silicon, substitutional Pt atom, charge +1, spin 1/2, about C3v symmetry, nucleus: Si with 3 Si at 2.35 to 2.36 Å and 1 Pt at 2.37 Å, with the most spin / r²SCAN on HSE06 geometries (remark: the isotropic part lacks core polarization) / isotropic ²⁹Si hyperfine coupling a: -80.9 MHz / axial ²⁹Si hyperfine coupling b (A∥ = a + 2b): -26.8 MHz